HfTaC2 (R-3m), neutral H_i center, 28-atom cell
functional: PBEsol
density of states within about 0.4 eV of the Fermi level: 0.264 states/eV per atom

L12 VPd3, Ni_Pd center, 1 in 24
functional: r2SCAN
remark: doubtful: the cells may be in different spin or electronic states, so their differences needn't come from the stated change
density of states within about 0.4 eV of the Fermi level: 0.929 states/eV per atom
spin polarisation near the Fermi level: 65.08 %
largest spin moment on one atom: 1.846 μB

Mo2VO6 (P4_2/mnm), neutral Va_O center (site 1 of 2), 36-atom cell
functional: GAM
density of states within about 0.4 eV of the Fermi level: 0.509 states/eV per atom
spin polarisation near the Fermi level: 45.23 %
net spin moment of the cell: 8.33 μB
largest spin moment on one atom: 1.628 μB

zirconium trialuminide (ZrAl3) (C2/m), Sc_Zr center, 1 in 8
functional: r2SCAN
density of states within about 0.4 eV of the Fermi level: 0.244 states/eV per atom

SrLaPd2As2 (P-3m1), K_Sr center, 1 in 4
functional: r2SCAN
remark: doubtful
density of states within about 0.4 eV of the Fermi level: 0.325 states/eV per atom

NbPd5 (C2/m), Pt_Pd center (site 2 of 3), 20% Pt
functional: r2SCAN+SOC
density of states within about 0.4 eV of the Fermi level: 0.745 states/eV per atom

Fe9Co2Pt (P4/mmm)
functional: MS-B86bl
density of states within about 0.4 eV of the Fermi level: 0.545 states/eV per atom
spin polarisation near the Fermi level: -23.49 %
largest spin moment on one atom: 2.810 μB

ZrTi2VN4 (F222), neutral H_i center, 32-atom cell
functional: r2SCAN
density of states within about 0.4 eV of the Fermi level: 0.361 states/eV per atom
spin polarisation near the Fermi level: 4.45 %
net spin moment of the cell: 0.254 μB
largest spin moment on one atom: 1.825 μB

Fe4NiGa2 (R-3m), neutral Ni_Fe center (next to 7 Fe, 4 Ga and 3 Ni), 28-atom cell
functional: HSE06
density of states within about 0.4 eV of the Fermi level: 0.338 states/eV per atom
spin polarisation near the Fermi level: -35.37 %
net spin moment of the cell: 43.49 μB
largest spin moment on one atom: 3.069 μB

LaRhNiSnSb (Cmme), In_Sb center, 1 in 6
functional: HSE06
density of states within about 0.4 eV of the Fermi level: 0.421 states/eV per atom

TiCoSi (P-62m), Mg substituting for Ti, 16.7% Mg
functional: WC
density of states within about 0.4 eV of the Fermi level: 0.681 states/eV per atom

Ta4FeP (P4/mcc), neutral v_Fe center, 24-atom cell
functional: HSE12
density of states within about 0.4 eV of the Fermi level: 0.455 states/eV per atom

SrZn5 (P6/mmm), Zr_Sr center, 1 in 6
functional: PBEsol
density of states within about 0.4 eV of the Fermi level: 0.380 states/eV per atom

WMo2Ge3Si3 (Cm), Nb_Mo center (next to 6 Ge and 4 Si), 1 in 6
functional: PBEsol
density of states within about 0.4 eV of the Fermi level: 0.231 states/eV per atom

Fe6GaGe (Amm2)
functional: r2SCAN
density of states within about 0.4 eV of the Fermi level: 0.562 states/eV per atom
spin polarisation near the Fermi level: -30.64 %
largest spin moment on one atom: 2.526 μB

MoPd12Sn3 (P4/mmm), Ga_Sn center (site 1 of 2), 1 in 6
functional: r2SCAN+rVV10
density of states within about 0.4 eV of the Fermi level: 0.393 states/eV per atom
spin polarisation near the Fermi level: 26.11 %
net spin moment of the cell: 2.276 μB
largest spin moment on one atom: 1.026 μB

GdNi2O4 (I4_1/a), Fe_Ni center, 1 in 8
functional: PBEsol
density of states within about 0.4 eV of the Fermi level: 0.572 states/eV per atom
spin polarisation near the Fermi level: -39.73 %
net spin moment of the cell: 34 μB
largest spin moment on one atom: 6.870 μB

Sn2S3Te (P1), neutral v_Te center (site 2 of 2), 24-atom cell
functional: vdW-DF2
density of states within about 0.4 eV of the Fermi level: 0.176 states/eV per atom

NbW2MoSe8 (Cm), neutral Nb-on-W antisite (site 2 of 2), 24-atom cell
functional: GFN1-xTB (tight binding)
density of states within about 0.4 eV of the Fermi level: 0.604 states/eV per atom

Ca4MgAu (F-43m), Al_Mg center, 1 in 4
functional: r2SCAN
density of states within about 0.4 eV of the Fermi level: 0.823 states/eV per atom

Sc2Pt4AlGe (Amm2)
functional: PBEsol
density of states within about 0.4 eV of the Fermi level: 0.311 states/eV per atom

Sr2RhAuC (P4/mmm)
functional: HSE06
density of states within about 0.4 eV of the Fermi level: 0.276 states/eV per atom
shear modulus (Hill average): 33.63 GPa
Young's modulus (Hill average): 86.28 GPa
elastic constant C11: 109.5 GPa
elastic constant C12: 23.50 GPa
elastic constant C13: 19.11 GPa

D024 TiPd3 (P63/mmc), As substituting for Pd (site 2 of 2), 1 in 36
functional: HSE06
density of states within about 0.4 eV of the Fermi level: 0.444 states/eV per atom

BaPt2Cd4 (P42/mnm), Hg substituting for Cd, 1 in 16
functional: PBEsol
density of states within about 0.4 eV of the Fermi level: 0.363 states/eV per atom